{"compound": "CoSi2", "space_group": "Fm-3m", "system": "fluorite phase, compressive loading parallel to [111], uniaxial stress condition", "method": "r²SCAN", "remark": "past the first instability in r2SCAN", "dilatation ΔV/V0 at an applied compressive strain of 8% [%]": -3.8, "dilatation ΔV/V0 at an applied compressive strain of 10% [%]": -4.8, "dilatation ΔV/V0 at an applied compressive strain of 12% [%]": -5.8, "dilatation ΔV/V0 at an applied compressive strain of 14% [%]": -7.1, "dilatation ΔV/V0 at an applied compressive strain of 16% [%]": -8.2, "dilatation ΔV/V0 at an applied compressive strain of 18% [%]": -8.8}
{"compound": "Si", "space_group": "Fd-3m", "system": "ordered alloy with As on 1 of 8 Si sites, Si7As (P-43m), uncharged cell, pure shear stress on (111) along [11-2], other stresses zero", "method": "r²SCAN", "relative volume change at 42% shear strain [%]": -6.1, "relative volume change at 45.5% shear strain [%]": -7.3, "relative volume change at 49% shear strain [%]": -8.6, "relative volume change at 52.5% shear strain [%]": -11.1}